Calculated properties

hydroxylated monoclinic-phase HfO2(-111) at 2.3 terminal plus 2.3 bridging OH per nm², reaction O-H* + GeF4 → O-GeF3* + HF (first ligand exchange), calculated in a cell of 1.31 square nanometers by r²SCAN+rVV10 → TS bond length of the new H-F bond 1.40 angstrom, TS bond length of the new Ge-O bond 1.85 angstrom, TS bond length of the scissile O-H bond 1.05 angstrom, TS bond length of the scissile Ge-F bond 2.47 angstrom, lower limit on νi of the TS imaginary mode 214 cm⁻¹
porous OSG (SiCOH) network of composition Si27C18O45H54 with three Si atoms for every two methyl groups, reaction Si-O + H2S → Si-SH + H-O of one molecule with one Si-O bond, attack at the Si of one SiO3C1 unit, 1.62 Å bond taken as typical, leaving O shared by 2 Si with a bridging angle of 141° by rev-vdW-DF2 on r²SCAN+rVV10 geometries (remark: not checked against measurements; the glass is a bond-switching model) → E(pre-reaction complex) − E(empty glass) − E(free molecule) -0.29 eV
amorphous indium gallium oxide with an atomic In:Ga ratio of 3:1, O atom (bonded to 2 In and 2 Ga at 1.90 to 2.33 Å), melt-quench model no. 5, without defects by LAK on r²SCAN geometries (remark: such values missed their lab check; a learned potential made the glass) → ¹⁷O C_Q -2.40 MHz
hydroxylated anatase TiO2(001) at a terminal OH coverage of 4.7 nm⁻², Ti atom (in C9H24N3Ti; bonded to 3 N, and to O of the surface) of the adsorbed product of the step O-H* + Ti(NEtMe)4 → O-Ti(NEtMe)3* + HNEtMe, coverage 0.78 × 10¹⁴ cm⁻² by HSE06 ΔSCF on r²SCAN+rVV10 geometries (remark: its lab check passed, but had no case like this; the real surface's full reconstruction is left out; its calibration, in a metal, may not carry over; the product may have lower forms; less sure for a transition metal in a compound) → Ti 2p3/2 core ionization energy (relative to the vacuum level of the surface with no adsorbate, calibrated using one experimental peak) 460.86 eV
dimerized Si(100)-(2×1) with one terminal Si-Br bond per dimer atom, etch step (*Si)2SiBr2 + HF(g) → (*Si)SiBr2F + *SiH (HF breaking the Si-Si back bond; once the site has reacted with 1 Br2), computational cell spanning 1.18 nm² in the surface plane by r²SCAN+rVV10 (remark: includes the strain of a crowded layer; one ligand starts as a bridge to another atom) → Si-F distance at the transition state (a bond that the reaction forms) 1.89 Å, Si-H distance at the transition state (a bond that the reaction forms) 1.86 Å, scissile F–H bond length in the transition structure 1.12 angstrom, TS bond distance of the Si–Si bond cleaved in the reaction 2.69 angstrom, lower limit on the imaginary-mode frequency νi at the saddle point 777 cm⁻¹
a free-standing (100) film of 5 cation layers cut from tetragonal (P42/nmc) Hf0.5Zr0.5O2, indexed on a 3.6 × 3.6 × 5.2 Å cell, Hf and Zr in alternate planes, bare by LDA on r²SCAN+rVV10 geometries (remark: not checked against measurements; it may have no barrier to the lower form; only metastable) → surface energy per unit area (mean of both faces) 1.78 J/m^2, relative energy ΔE referenced to monoclinic P21/c bulk 907.0 meV per cation, unsigned vacuum potential jump ΔV_vac between opposite faces 0.00 eV
ligand redistribution TiHBr3(g) + SiH4(g) → TiH2Br2(g) + SiH3Br(g) by CCSD(T)//ωB97X-D3(BJ) (remark: not checked against measurements; the saddle lies below the separated products; its basis overbinds saddles with such heavy atoms, so the barrier is probably too low) → enthalpy of activation at 298 K (singlet pathway, from separated reactants) 92.7 kJ/mol
4H-SiC, vanadium at the Si position complexed with a C vacancy, h site of C, k site of Si, net magnetization 1 μB in the +2 charge state and 2 μB in the +1 charge state, +1 charge state in a metastable structure by DD-r²SCAN (remark: such barriers missed their lab check, and real ones can be far lower) → classical hole-capture energy barrier from the crossing of the configuration-coordinate curves, initial charge +1 0.01 eV, hole capture barrier from Marcus theory (initial charge state +1) 0.01 eV
Si3N4 (amorphous, surface NH2: 4.3 nm⁻², surface NH: 4.3 nm⁻²), etch step (*N)2SiF2 + HF(g) → (*N)SiF3 + *NH (HF breaking the Si-N back bond, with a neighbouring group of the surface as the proton's relay; once the site has reacted with 1 HF), fourfold-coordinated Si, initially 1.59/1.60 Å from its F neighbors and 1.72/1.73 Å from its N neighbors, 1.73 Å bond dissociates, 1.16 nm² simulation cell by r²SCAN+rVV10 (remark: its edge-sharing tetrahedra may be unusually reactive; one patch of a glass that a learned potential made; one site of one small amorphous model; the surface is metastable, as it has a lower form) → ZPE(product) − ZPE(separated reactants) 0.12 eV
InAs in F-43m, (111)[11-2] shear at a constant hydrostatic pressure of 8 GPa, other stress components relaxed, stress and strain relative to the hydrostatic state by DFT (PBEsol) (remark: not checked against measurements) → theoretical shear strength at the first true-stress peak 1.90 GPa, engineering shear strain γm corresponding to the stress maximum 21 %
Ru(0001) with a quarter monolayer of atomic oxygen adsorbed at hcp hollows in a (2×2) arrangement, O atom (bonded to C and Si, and to Ru of the surface; one of 2 alike) of intact adsorbed (3-aminopropyl)triethoxysilane, coverage 0.57 × 10¹⁴ cm⁻² by RPBE ΔSCF on r²SCAN+rVV10 geometries (remark: not checked against measurements) → core-level O 1s binding-energy shift (relative to O bonded to C and Si in gaseous APTES, after adding the adsorbate-free surface's work function) 0.11 eV
α-cristobalite SiO2(101) with 4.9 Q3 silanols (single Si-OH) per nm², reaction O-La(iPrCp)2* + O3 → O-La(iPrCp)(iPrCpO3)* (oxidant's insertion; following O-H* + La(iPrCp)3 → O-La(iPrCp)2* + iPrCpH; the grafted La is bonded to two O and two OH of the surface), cell cross-section 1.63 nm² parallel to the surface by r²SCAN+rVV10 (remark: not checked against measurements; a barrierless path may exist; a higher saddle may lie on the way; an electron probably moves on adsorption; one determinant describes ozone poorly; the reference surface relaxed to a lower form; the surface has already gained unpaired spins) → surface reaction barrier from the adsorbed reactant, E_act 0.89 eV
amorphous In-Ga oxide (In:Ga = 1:2), O atom (bonded to 1 In and 2 Ga at 1.79 to 2.12 Å), defect-free, quenched sample 7 by LAK on r²SCAN geometries (remark: such values missed their lab check; a learned potential made the glass) → ¹⁷O C_Q 4.58 MHz
aqueous-phase reaction of HF with SiF3-SiH2OH (Si cluster model) that breaks the Si-Si bond, 3 additional explicit water molecules, 1 M etchant, associative mechanism by r²SCAN-D4/SMD//B3LYP-D4 (remark: this method missed its lab check) → activation free energy at 25 °C (largest rise from the reactants or any earlier minimum, on or off the pathway) 96.0 kJ/mol, decadic logarithm of the Eyring–Polanyi rate per bond in s⁻¹ at 25 °C with etchant at 1 mol dm⁻³ -4.0
alpha-Al2O3, Hf-N pair (Hf_Al–N_O), lowest-energy configuration for each charge state by DD-r²SCAN (remark: not checked against measurements) → Ω_rel at q = 0 12.3 Å³, formation energy sensitivity to equibiaxial tensile strain in the (001) plane for the defect with charge 0, ∂E_form/∂ε -371 meV/%, strain sensitivity of the defect formation energy under [100] uniaxial tensile stress, signed minimum over orientations (q = 0) -137 meV/%, strain derivative of the defect formation energy for uniaxial stress along [100] (tensile strain positive), charge state 0, maximum over defect orientations -121 meV/%
Ta2AlC in P63/mmc, Nb interstitial migration by RPBE on r²SCAN geometries (remark: not checked against measurements) → Em in the (001) plane 1.20 eV, upper-bound activation energy for migration in three dimensions 6.58 eV, dissolution energy of Nb at the rate-limiting saddle point (reference: bulk niobium) 3.92 eV
gas-phase insertion reaction of SiCl2 with MoI4 giving Mo(SiCl2I)I3 by collision theory for hard spheres 5 Å across (remark: not checked against measurements; no saddle was found, and the real rate may be far lower; may be far slower at low pressure) → log10 of an upper limit on the rate constant (cm³ molecule⁻¹ s⁻¹) at 100 °C in the high-pressure limit -9.6, log10 of an upper limit on the rate constant (cm³ molecule⁻¹ s⁻¹) at 200 °C in the high-pressure limit -9.6, log10 of an upper limit on the rate constant (cm³ molecule⁻¹ s⁻¹) at 300 °C in the high-pressure limit -9.5, log10 of an upper limit on the rate constant (cm³ molecule⁻¹ s⁻¹) at 400 °C in the high-pressure limit -9.5
reaction Ir(C2H4)2(Cp)* → Ir(C2H4)(Cp)* + C2H4* on Ir(111) precovered with 7.4 O per nm², 1.61 nm² of surface per periodic cell by optB88-vdW//rev-vdW-DF2 (remark: the same calculation in rev-vdW-DF2 missed its lab check on clean surfaces' barriers; the barrier may be far too high, as the path may not begin at the reactant's lowest pose; any barrier to entering the layer is left out; DFT didn't follow the whole path) → ETS − E(gas-phase reactant) -0.40 eV
amorphous multicomponent oxide with In, Ga and Zn cations in a mole ratio of 2:1:2, O atom (bonded to 1 In, 1 Ga and 2 Zn; 3.56 Å from the defect) at interstitial H (charge -1; as a hydroxyl; nearest metals In at 2.7 Å, Zn at 2.7 Å, Zn at 2.7 Å, Ga at 2.9 Å and Zn at 3.0 Å) by r2SCAN meta-GGA (remark: such values missed their lab check; a learned potential made the glass; metals trap two of the electrons, and in HSE06 such forms are almost never as stable as charge +1; includes a lasting rearrangement of the glass; the sign means little, as η is near 1) → ¹⁷O C_Q -3.12 MHz, EFG asymmetry parameter η 0.90
hexagonal BN, Si-vacancy pair (Si_B–V_B), at the measured lattice, charge -3, spin 1/2, about C1 symmetry, nucleus: B with 3 N at 1.42 to 1.47 Å, 3.23 Å from the atom with the most spin by HSE06 hybrid DFT (remark: in a test radical the isotropic part was over 25% off the all-electron value) → smallest-magnitude ¹¹B A-tensor principal component 1.24 MHz, principal ¹¹B hyperfine coupling constant with the second-largest absolute value -1.81 MHz, boron-11 HFC principal value (largest in magnitude) -1.85 MHz, core polarisation term of the ¹¹B isotropic HFCC 0.48 MHz
hydroxylated In2O3 (bixbyite) (111), 3.4 bridging OH/nm^2, reaction O-Ga(NMe2)2* + H2O → O-Ga(NMe2)(OH)* + HNMe2 (co-reactant's ligand exchange; following O-H* + Ga(NMe2)3 → O-Ga(NMe2)2* + HNMe2; the grafted Ga is bonded to two O of the surface), cell cross-section 1.78 nm² parallel to the surface by transition-state theory on rev-vdW-DF2//r²SCAN+rVV10 (remark: r2SCAN+rVV10 missed its lab check on barriers; a higher saddle may lie on the way; the barrier may be largely the molecule's release from another site) → log10(rate/s⁻¹) per free site from the gas at 1 Torr, 300 °C -0.9, log10(rate/s⁻¹) per free site from the gas at 1 Torr, 400 °C -0.3, log₁₀ of the first-order rate constant for reaction from the adsorbed state, in s⁻¹, at 100 °C -5.5, log₁₀ of the first-order rate constant for reaction from the adsorbed state, in s⁻¹, at 200 °C -1.6, log₁₀ of the first-order rate constant for reaction from the adsorbed state, in s⁻¹, at 300 °C 1.0, log₁₀ of the first-order rate constant for reaction from the adsorbed state, in s⁻¹, at 400 °C 2.9
gaseous Zr(NMe2)3(SMe)⁺, doublet, cation of: tris(dimethylamido)(methanethiolato)zirconium by ωB97X-D3(BJ) → zero-point vibrational energy 7.763 eV
gaseous ZrF4(PH3), name: tetrafluoro(phosphine)zirconium by r²SCAN-D4//ωB97X-D3(BJ) (remark: not checked against measurements; another form is lower in this method) → adiabatic electron affinity (AEA) with the anion as a loose complex of fragments 0.37 eV, vertical detachment energy of the anion (weakly bound fragments) 2.02 eV
one bromine atom on suspended monolayer 1H-MoS2 with a single top-side sulfur vacancy, at the saddle point for passage through the sheet by r²SCAN+rVV10 (remark: bonds of the sheet break open) → highest harmonic normal-mode frequency of the guest with all host atoms fixed 309 cm⁻¹, 2nd highest harmonic normal-mode frequency of the guest with all host atoms fixed 209 cm⁻¹, fixed-sheet ν̃_harm of the 3rd highest guest mode 126 cm⁻¹